Calculated properties

LaAlO3 perovskite, (001) film at -1% biaxial strain, space group I4/mcm
functional: r2SCAN+rVV10
remark: not checked against measurements
mean bond distance around La: 2.640 Å
length of the shortest bond to any lanthanum atom: 2.547 Å
ECN of La: 11.4
largest deviation of La from its ideal lattice site: 0.00 Å
mean bond distance around Al: 1.890 Å
length of the shortest bond to any aluminum atom: 1.881 Å